First-principles data

ScMg2Sn (No. 123) by the Boltzmann equation for a metal (on r2SCAN's electron-phonon coupling, with PBEsol's spin-orbit correction) => mean free path of electrons at 300 K in r2SCAN, with any correction for spin-orbit coupling 17.5 nm, phonon-limited resistivity at 300 K in r2SCAN, with any correction for spin-orbit coupling 10.28 μΩ cm, resistivity at 300 K of a square wire 8 nm wide in r2SCAN, with any correction for spin-orbit coupling 29.7 μΩ cm, Drude lifetime of the electrons at 300 K in r2SCAN, with any correction for spin-orbit coupling 22.7 fs, ratio of the highest to the lowest resistivity by direction in r2SCAN, with any correction for spin-orbit coupling 1.20, phonon-limited resistivity at 300 K along the best direction in r2SCAN, with any correction for spin-orbit coupling 9.71 μΩ cm
SrPd4As2 (No. 65), spin-orbit: if heavy by r2SCAN => phonon-limited resistivity at 300 K along the best direction 46.00 μΩ cm, ratio of the highest to the lowest resistivity by direction 1.11, phonon-limited resistivity at 77 K by Ziman's formula in r2SCAN, with any correction for spin-orbit coupling 10.52 μΩ cm, rise of the phonon-limited resistivity with temperature at 300 K in r2SCAN, with any correction for spin-orbit coupling 0.343 % per K, Drude lifetime of the electrons at 300 K in r2SCAN, with any correction for spin-orbit coupling 5.6 fs, plasma energy in r2SCAN, with any correction for spin-orbit coupling 4.25 eV
NpPd7 (No. 225) by r2SCAN => net moment 0.00 μB per atom
La2SnTe (C2/c) by Boltzmann equation in r2SCAN (remark: without scattering by electrons; metallic, and in good metals electrons carry most of the heat; the lattice part leaves out scattering by electrons, so may be too high) => ratio of the best direction's lattice thermal conductivity to the worst's at 300 K by the Boltzmann equation in r2SCAN 1.13, lattice thermal conductivity in its worst direction at 300 K by the Boltzmann equation in r2SCAN 12.24 W/(m K), mean lattice thermal conductivity at 300 K by the Boltzmann equation in r2SCAN 13.15 W/(m K)
Na2TiNbSi2O8(PO4) (No. 9) by PBE0 => net moment 0.00 μB per atom
LuZn3As3 (P63/mmc), gap: HSE06, wavelength: 589, thickness: 500 by r2SCAN with independent particles and HSE06's gap, at long wavelengths => long-wave refractive index by independent particles 3.49, long-wave birefringence by independent particles 0.010
Ga5GeAs3Te (No. 1) by r2SCAN+rVV10 => density 5.38 g/cm³, energy above competing phases 11 meV/atom, cohesive energy 3.43 eV/atom
double perovskite K2NaGaF6 by r2SCAN => shear modulus 31 GPa, Young's modulus 78 GPa
Sn3GeTe4 (R3m), (21-31) surface by r2SCAN+rVV10 => surface energy 0.40 J/m²
Ba2In2Se5 (No. 61) by HSE06 => computed least direct gap 2.36 eV, computed band gap with spin-orbit coupling 2.27 eV
Sr4Al6O12Se (I-43m) by r2SCAN+rVV10 => volume 17.5 Å³ per atom
LiHgI3 (No. 36) by strained cells' levels (r2SCAN, without spin-orbit coupling) => electrons' deformation potential 1.5 eV
(20-1)-oriented Ho2Mo2C3 surface (No. 12) by r2SCAN => work function 2.57 eV
(010)-oriented calcium metatantalate surface (No. 60) by r2SCAN => surface energy 1.08 J/m²
Sc7Ni2Te2 (Imm2), (031) surface by r2SCAN => surface energy 1.04 J/m²
CdZn3S4 (No. 31) by r2SCANh => electronic permittivity 5.16, lowest optical vibration at Γ 56 cm⁻¹, highest vibration at Γ, with the longitudinal shift 345 cm⁻¹